Computed values

| formula | space group | functional | remark | result |
|---|---|---|---|---|
| monoclinic K6BiSbS8 | Cm, no. 8 | DFT (PBE) | - | harmonic mean of the directional hole effective masses 1.606 m_0; E_mix (ref. K3SbS4 and K3BiS4, both Cmc21) 0.383 meV per atom |
| orthorhombic Cs2HgTeS | Pmc2_1, no. 26 | DFT (PBEsol) | - | harmonic mean of the directional hole effective masses 1.119 m_0; E_mix (ref. Cs2HgS2 and Cs2HgTe2, both Pbam) 12.29 meV per atom |
| Ga5P2As3 | Imm2 | DFT (PBE) | - | harmonic mean of the directional hole effective masses 0.139 m_0 |
| cubic Lu4MgHgS8 | F-43m, no. 216 | mBJ | - | harmonic mean of the directional hole effective masses 0.658 m_0 |
| orthorhombic CdZnSiS4 | Imma, no. 74 | DFT (r2SCAN) | - | harmonic mean of the directional hole effective masses 1.121 m_0 |
| Al6Sb5As | P31m | DFT (PBE) | - | harmonic mean of the directional hole effective masses 0.225 m_0 |
| trigonal ScGe2SbSe5 | P3m1, no. 156 | DFT (LDA) | - | harmonic mean of the directional hole effective masses 0.729 m_0 |
| tetragonal Pb2MoWO8 | I-4, no. 82 | DFT (LDA) | - | harmonic mean of the directional hole effective masses 1.355 m_0 |
| monoclinic GaScAl2B2N6 | Cm, no. 8 | vdW-DF-cx | doubtful | harmonic mean of the directional hole effective masses 1.422 m_0 |
| triclinic Rb2Au2IBr5 | P1, no. 1 | DFT (PBE) | - | harmonic mean of the directional hole effective masses 0.230 m_0 |
| monoclinic Al3GaPAs2Sb | Cm, no. 8 | DFT (PBEsol) | - | harmonic mean of the directional hole effective masses 0.190 m_0; Voigt–Reuss–Hill shear modulus 38.39 GPa; Hill-averaged Young's modulus 97.13 GPa; largest normal-mode wavenumber at the simulation cell's Brillouin-zone center 383.9 cm-1; E_mix (ref. Ga4PAs2Sb and Al4PAs2Sb, both Cm) 1.830 meV per atom |
| rhombohedral CsRbH2 | R-3m, no. 166 | revTPSS | doubtful | harmonic mean of the directional hole effective masses 0.793 m_0 |